{"compound": "B21O24N5", "space_group": "C2", "method": "DFT-HSE06", "formation energy [eV/atom]": -2.22}
{"compound": "Ca2LaTaO6", "space_group": "P-1", "system": "temperature: 300", "method": "Boltzmann equation in r2SCAN", "mean lattice thermal conductivity in r2SCAN at 300 K [W/(m K)]": 2.41, "lattice thermal conductivity in its worst direction at 300 K by the Boltzmann equation in r2SCAN [W/(m K)]": 2.21, "ratio of the best direction's lattice thermal conductivity to the worst's at 300 K by the Boltzmann equation in r2SCAN": 1.16, "mean width of the phonons, as a share of their frequency, in r2SCAN at 300 K [%]": 4.2, "share of the lattice thermal conductivity that is tunnelling between modes at 300 K by the Boltzmann equation in r2SCAN [%]": 23.49}